Compound  System  Method  Remark  Initial-state O 1s core-level binding energy shift relative to the O average in the defect-free film [eV]  O 1s BE shift (initial state only, same atom, defective minus pristine) [eV]
amorphous InGaZnO4 (cooled at 270 K/ps)  O atom (neighbours Zn at 1.98 Å (which has 4 O), Zn at 2.11 Å (3 O), In at 2.13 Å (6 O), In at 2.16 Å (5 O); 2.82 Å from the defect) at an O vacancy (charge 0; the missing O was bonded to 2 In and 1 Zn; nearest metals Zn at 1.7 Å, In at 1.8 Å, In at 2.3 Å, Ga at 3.2 Å and Ga at 3.2 Å)  DFT-r2SCAN  not checked against measurements; a learned potential made the glass; with the core hole its sign may differ  -0.21  0.33